First-principles data

Compound  Symmetry  System  Functional  Result
lanthanum ruthenium germanide (LaRuGe₃)  I4mm  (001) surface, terminated by 2 Ge over Ru and, on the other side, terminated by Ge over La  DFT-r2SCAN  mean surface energy 1.28 J/m²; mean tensile surface stress averaged over directions 0.2 N/m
RbBe2P3O10  C2/c  Ga on Be's site, in the growth that favours it most  r²SCAN with HSE06 band edges  formation energy with Fermi level at valence band top (charge +1) -2.87 eV; formation energy with Fermi level at valence band top (charge 0) 2.56 eV; formation energy with Fermi level at valence band top (charge -1) 7.29 eV